Simulation summary

LDA predicts that MnWN2 (P63/mmc) has a formation energy of -0.7 eV atom⁻¹.

MACE-MPA-0 (machine-learned potential) gives MoCu2 (I4/mmm) a formation energy of 0.2 eV atom⁻¹.

PET-OMat-S (machine-learned potential) predicts that ScInSeTe2 (R-3m) (remark: doubtful: it includes the strain energy of another functional's geometry) has a formation energy of -0.8 eV atom⁻¹.

LDA gives C24H12F6 (P-1) (remark: doubtful: it includes the strain energy of another functional's geometry) a formation energy of -0.3 eV atom⁻¹.

PBEsol predicts that K3SbBr6 (Fm-3m) has a formation energy of -1.4 eV atom⁻¹.

optB86b-vdW predicts that NbW2Pt2Al4 (C222) (remark: doubtful: it includes the strain energy of another functional's geometry) has a formation energy of -0.2 eV atom⁻¹.

SCAN predicts that BaCaRuBO6 (F-43m) (remark: not the ground state; doubtful: it includes the strain energy of another functional's geometry) has a formation energy of -1.9 eV atom⁻¹.

r²SCAN predicts that ZnHg3Te4 (Amm2) has a formation energy of -0.3 eV atom⁻¹.